Computed values

| compound | symmetry | case | functional | remark | result |
|---|---|---|---|---|---|
| clean molybdenum (110) surface | - | inhibitor layer of benzenethiol (bound by PhSH → C6H5* + S* + ½ H2), 1.54 nm² supercell, coverage of 0.7 molecules/nm² | r2SCAN+rVV10 | the first product reacted further; this form may be reached only by further steps | surface work function 4.30 eV |
| CH2CHCHCH2 on Rh(111) | - | surface cell area 1.01 nm² | rev-vdW-DF2 | at best metastable in rev-vdW-DF2; a forced packing, past saturation | Φ at 5.0 adsorbates per nm² 4.07 eV; average Bader charge per adsorbate at a coverage of 5.0 nm⁻² -0.24 e |
| Mo2N | I41/amd | free-standing 0.79 nm thick (001) film, 12 atomic layers | PBEsol on rescaled r2SCAN geometries | this method missed its lab check on elements' work functions | WF 3.88 eV |
| Sn adatom on suspended graphene containing a divacancy (DV) | - | adsorption minimum, periodically repeated 70-atom sheet | r2SCAN+rVV10 | - | electron work function at the surface on the atom's side 3.87 eV |
| adsorbed layer of atomic nitrogen on TiSi2(131) (C54 phase, Si/Ti-terminated, cell axes a < b < c) | - | surface cell area 1.11 nm² | rev-vdW-DF2 | lies above a mixture of thinner and denser layers in rev-vdW-DF2 | Φ at 5.4 adsorbates per nm² 5.00 eV; average Bader charge per adsorbate at a coverage of 5.4 nm⁻² -1.91 e |
| Ru grown pseudomorphically on Ir(110) | - | 2 atomic layers | r2SCAN+rVV10 | - | workfunction 4.49 eV; nearest-neighbor distance from the first layer to substrate Ir 2.74 Å; Bader atomic charge averaged over the first layer 0.15 e; magnitude of the Hirshfeld spin moment per top-layer atom 0.16 μB; surface d-band center vs. E_F, top layer -1.52 eV |
| TiN(111), with a full layer of O in the places of the next N, after adsorbing 9.7 F per nm² | - | 0.93 nm² surface cell | RPBE//r2SCAN+rVV10 | a rebuilt layer, which a real surface needn't reach | work function (WF) 6.25 eV; shift in work function (ΔΦ) caused by the surface modification 0.88 eV |
| CoAl | Pm-3m | free-standing 3.99 nm thick (110) film, 20 atomic layers | RPBE on rescaled PBEsol geometries | this method missed its lab check on elements' work functions | WF 4.73 eV |